crystal & space group & theory & result \\
\hline
ZnAgPO4 & I-4, No. 82 & DFT (PBEsol) & elastic constant C33 89.79 GPa; elastic constant C44 22.55 GPa; Poisson's ratio (Hill average) 0.396; longitudinal speed of sound in a polycrystal 4.811 km/s; transverse speed of sound in a polycrystal 1.995 km/s; elastic Debye temperature 278.7 K \\
ZnRu2V & P4/mmm, No. 123 & hybrid DFT (HSE06) & elastic constant C33 294.7 GPa; elastic constant C44 103.4 GPa; Poisson's ratio (Hill average) 0.306 \\
Ni2AgIn2 & P-3m1 & DFT (PBEsol) & elastic constant C33 216.4 GPa; elastic constant C44 33.49 GPa; Poisson's ratio (Hill average) 0.354; longitudinal speed of sound in a polycrystal 4.257 km/s; transverse speed of sound in a polycrystal 2.022 km/s; elastic Debye temperature 265.0 K \\
ordered Ba0.25Sr0.75Si2 & P-3m1, No. 164 & DFT (r2SCAN) & elastic constant C33 85.66 GPa; elastic constant C44 48.26 GPa; energy of mixing from BaSi2 and SrSi2 in the P-3m1 structure 3.534 meV/atom; Poisson's ratio (Hill average) 0.214; longitudinal speed of sound in a polycrystal 5.699 km/s; transverse speed of sound in a polycrystal 3.439 km/s \\
In3Pd2Sc3 & P-62m, No. 189 & DFT (PBEsol) & elastic constant C33 119.3 GPa; elastic constant C44 51.67 GPa; Poisson's ratio (Hill average) 0.300; longitudinal speed of sound in a polycrystal 4.590 km/s; transverse speed of sound in a polycrystal 2.453 km/s; elastic Debye temperature 301.7 K \\
Ga2VNb3C2 & P3m1, No. 156 & DFT (PBEsol) & elastic constant C33 294.9 GPa; elastic constant C44 142.2 GPa; Poisson's ratio (Hill average) 0.244; longitudinal speed of sound in a polycrystal 6.777 km/s; transverse speed of sound in a polycrystal 3.942 km/s; elastic Debye temperature 546.0 K \\
Zr2Ge & P-62m, No. 189 & DFT (PBEsol) & elastic constant C33 186.4 GPa; elastic constant C44 82.92 GPa; Poisson's ratio (Hill average) 0.269; longitudinal speed of sound in a polycrystal 5.618 km/s; transverse speed of sound in a polycrystal 3.159 km/s; elastic Debye temperature 387.2 K \\
ordered Ta0.375Nb0.625N & P-6m2, No. 187 & DFT (PBEsol) & elastic constant C33 664.7 GPa; elastic constant C44 218.4 GPa; Poisson's ratio (Hill average) 0.244 \\